First-principles data

Formula	Space group	Functional	Remark	Energy relative to the R-3c structure [meV/atom]
BiNiO3 (bismuth nickel oxide)	Imma, #74	LDA+SOC	doubtful: it includes the strain energy of another functional's geometry	5.30
CO2	Fm-3m, #225	MACE-MPA-0 (machine-learned potential)	doubtful: it includes the strain energy of another functional's geometry	3006
γ-nitrogen (N)	-	rev-vdW-DF2	-	-1.91